Q: What does DFT (r2SCAN) give for ordered CuGa0.5Al0.5SeS in C2?
A: The shear modulus is 35 GPa and the Young's modulus is 91 GPa.

Q: What does AMSET without the carriers' screening of phonons (r2SCAN's bands fitted to HSE06's, with spin-orbit coupling) give for La2GeCl2 in R-3m (temperature: 900, bands: hse06, carriers: holes, doping: 19)?
A: The Seebeck coefficient with 10¹⁹ holes per cm³ at 900 K by AMSET is -41 μV/K, the peak power factor with holes at 900 K by AMSET is 14.2 μW/(cm K²), the peak power factor with holes at 900 K by AMSET along the best axis is 21.3 μW/(cm K²), the ratio of the best axis's peak power factor with holes at 900 K by AMSET to the worst axis's at that doping is 442.7 and the peak figure of merit with holes at 900 K for an assumed lattice is 0.93.

Task: estimate the DFT (r2SCAN) result for the Li3Pd4Sb (101) surface in I4/mmm.
Answer: surface energy 1.07 J/m²

Task: estimate the r2SCAN+rVV10 result for YGe3 in Cmcm.
Answer: density 6.23 g/cm³, energy above competing phases 31 meV/atom, cohesive energy 4.64 eV/atom and states at Fermi level 0.29 per eV per atom

Task: estimate the DFT (r2SCAN) result for the ordered Sn0.75Si0.25O2 (011) surface in Immm.
Answer: surface energy 1.30 J/m²

Task: estimate the Boltzmann equation in PET-OMat, on a structure that the potential relaxed and DFT didn't result for SrCuF4 in I4/mcm (temperature: 300) (remark: without scattering by spins).
Answer: lattice thermal conductivity along b at 300 K by the Boltzmann equation in a learned potential 3.55 W/(m K) and lattice thermal conductivity along c at 300 K by the Boltzmann equation in a learned potential 3.72 W/(m K)

Task: estimate the DFT (r2SCAN) result for In2AlAs3 in I-4m2.
Answer: energy of formation -0.45 eV per atom

Task: estimate the DFT (r2SCAN) result for the (2-1-13) surface of Pt3AuBi8 in R-3.
Answer: surface energy 0.61 J/m²

Task: estimate the DFT (r2SCAN) result for Sc3AlB4 in P-6m2.
Answer: volume 12.7 Å³ per atom

Task: estimate the DFT (r2SCAN) result for La2PdCu in Amm2.
Answer: net moment 0.00 μB per atom

Task: estimate the Eliashberg theory (on r2SCAN's linear response, with PBEsol's spin-orbit correction) result for SrAuIn3 in I4mm.
Answer: Sommerfeld coefficient γ in r2SCAN, with any correction for spin-orbit coupling 6.48 mJ/(mol K²), superconducting temperature by anisotropic Eliashberg theory in r2SCAN, with any correction for spin-orbit coupling 0.3 K, electron-phonon coupling λ 0.44, superconducting temperature by isotropic Eliashberg theory in r2SCAN, with any correction for spin-orbit coupling 0.3 K, London penetration depth without defects in r2SCAN, with any correction for spin-orbit coupling 44 nm and coherence length without defects in r2SCAN, with any correction for spin-orbit coupling 2841 nm

Task: estimate the DFT (r2SCAN) result for HfZr2 in P6/mmm.
Answer: density 8.84 g/cm³, energy above competing phases -19 meV/atom, cohesive energy 5.96 eV/atom and states at Fermi level 0.67 per eV per atom